DFT results

1. a-InGaZnO4 at a low density of 4.75 g/cm³, O atom (bonded to 3 In; 3.19 Å from the defect) at interstitial H (charge -1; as H on metal; nearest metals Zn at 1.7 Å, In at 2.2 Å, In at 2.2 Å, Ga at 2.9 Å and In at 3.3 Å): LAK on r2SCAN geometries (remark: such values missed their lab check; a learned potential made the glass; usually not the lowest form at this charge; includes a lasting rearrangement of the glass) oxygen-17 quadrupolar coupling C_Q 3.69 MHz